First-principles data

compound & case & method & remark & shortest distance from the molecule's C to the surface's W [Å] & shortest distance from the molecule's N to the surface's W [Å] & shortest distance from the molecule's O to the surface's W [Å] & height of the precursor's Mo above the undisturbed layer's top heavy atom [Å] & net Bader charge of the adsorbed molecule [e] \\
\hline
bare W(110) & dicarbonyl(methylcyclopentadienyl)(nitrosyl)molybdenum adsorbed on a full inhibitor layer of acetylacetone (enol) (bound by Hacac → C5H7O2* + ½ H2; 2.7 per nm²), less one molecule per cell,, 1.48 nm² cell & r2SCAN+rVV10 & the adsorbed molecule has taken so much charge that it has all but reacted & 2.18 & 2.09 & 1.97 & -0.9 & -3.30 \\